Calculated properties

We ran mBEEF on a Ti atom occupying a Si lattice site (TiSi) in thortveitite (Sc2Si2O7) (1 in every 8 substituted) (remark: doubtful: it includes the strain energy of another functional's geometry) and found that its substitution energy E_sub is -0.36 eV.
When Na substituting for In in wolframite-type InVO4 [P2/c] (1 in 4) is calculated with DFT (PBEsol), the substitution energy E_sub is 2.99 eV.
When a Fe atom occupying a Pt lattice site (FePt) (next to 3 Pt and 3 Te) in mitrofanovite Pt3Te4 [R-3m] (1 in every 12 substituted) is calculated with r2SCAN meta-GGA, the substitution energy E_sub is 1.04 eV.
When an Ag atom occupying a Mn lattice site (AgMn) in MnFePd3Ni3 [P4mm] (1 in every 4 substituted) is calculated with WC (remark: doubtful: it includes the strain energy of another functional's geometry), the substitution energy E_sub is 0.94 eV.
We ran SOGGA on a Li atom occupying an Au lattice site (LiAu) (11-fold site) in CoAu2In2 [P3m1] (1 in every 12 substituted) (remark: doubtful: it includes the strain energy of another functional's geometry) and found that its substitution energy E_sub is 0.17 eV.
When a Si atom occupying a Ga lattice site (SiGa) (site 2 of 3) in Ba2Au3Ga4Ge [C222] (1 in every 12 substituted) is calculated with DFT (PBEsol), the substitution energy E_sub is 0.16 eV.
We ran rVV10 on In substituting for Ta (site 1 of 2) in 6R-TaS2 [R3m] (1 in 8) and found that its substitution energy E_sub is 2.74 eV.
We ran PET-OMAD-S (machine-learned potential) on a Cd atom occupying an In lattice site (CdIn) (site 3 of 5) in Sr3ScIn12 [P4/mmm] (1 in every 24 substituted) and found that its substitution energy E_sub is 0.19 eV.
We ran DFT (PBEsol) on a Ti atom occupying a Hf lattice site (TiHf) in HfZrAsP [P-3m1] (1 in every 8 substituted) and found that its substitution energy E_sub is 0.31 eV.
When a Li atom occupying a Si lattice site (LiSi) in Mn5Si3-type Y5Si3 (1 in every 12 substituted) is calculated with HSE06 hybrid DFT (remark: doubtful: it includes the strain energy of another functional's geometry), the substitution energy E_sub is 3.12 eV.
When a N atom occupying an O lattice site (NO) (next to 1 Lu and 2 Ta) in LuTaO4 [C2/m] (1 in every 24 substituted) is calculated with HSE06 hybrid DFT, the substitution energy E_sub is 5.58 eV.
When an In atom occupying a Hf lattice site (InHf) in Hf4Co7Ge6 [Im-3m] (1 in every 8 substituted) is calculated with DFT-LDA (remark: doubtful: it includes the strain energy of another functional's geometry), the substitution energy E_sub is 2.68 eV.
We ran r2SCAN meta-GGA on a Na atom occupying a Pb lattice site (NaPb) (site 5 of 5) in Pb5Sn2Se2Te5 [Cm] (1 in every 15 substituted) and found that its substitution energy E_sub is -0.67 eV.
When a Si atom occupying a C lattice site (Si_C) (next to 3 Ti and 3 Zr) in Zr2Ti2VC5 [R-3m] (1 in every 20 substituted) is calculated with HSE06 hybrid DFT, the substitution energy E_sub is 3.20 eV.
When Ge substituting for P (site 5 of 6) in InGa4BP6 [P3m1] (1 in 24) is calculated with BEEF-vdW (remark: doubtful: it includes the strain energy of another functional's geometry), the substitution energy E_sub is 1.68 eV.
When a Cd atom occupying a Mn lattice site (CdMn) in YMnCo4 [F-43m] (1 in every 4 substituted) is calculated with MACE-MPA-0 (machine-learned potential), the substitution energy E_sub is 0.04 eV.
We ran AM05 on a Rh atom occupying a Si lattice site (RhSi) (site 1 of 2) in β-B3Si (1 in every 8 substituted) (remark: doubtful: it includes the strain energy of another functional's geometry) and found that its substitution energy E_sub is 1.57 eV.
When P substituting for N in pyrite-type GeN2 [Pa-3] (1 in 16) is calculated with mBEEF (remark: doubtful: it includes the strain energy of another functional's geometry), the substitution energy E_sub is 1.98 eV.
We ran vdW-DF-cx on a Cu atom occupying a Zn lattice site (CuZn) in Ba2ZnSi3 [Fmmm] (1 in every 4 substituted) (remark: doubtful: it includes the strain energy of another functional's geometry) and found that its substitution energy E_sub is -0.17 eV.
We ran r2SCAN meta-GGA on a Ca atom occupying a Rb lattice site (CaRb) in RbKCuAs [P21/m] (1 in every 8 substituted) and found that its substitution energy E_sub is 0.64 eV.
When a C atom occupying a Ge lattice site (CGe) in GeSi5 [P2] (1 in every 8 substituted) is calculated with HSE06 hybrid DFT (remark: doubtful: it includes the strain energy of another functional's geometry), the substitution energy E_sub is 1.33 eV.
When a Ga atom occupying an In lattice site (GaIn) (site 3 of 3) in ScIn3Al4N8 [P3m1] (1 in every 9 substituted) is calculated with MACE-MPA-0 (machine-learned potential), the substitution energy E_sub is -1.53 eV.
We ran HSE06 hybrid DFT on Zn substituting for Al (site 3 of 5) in Mo2PtAl9 [R3] (1 in 36) and found that its substitution energy E_sub is 0.59 eV.
When a Re atom occupying a Sr lattice site (ReSr) (6-fold site) in Sr3SiO5 [P4/ncc] (1 in every 12 substituted) is calculated with DFT (PBEsol), the substitution energy E_sub is 8.38 eV.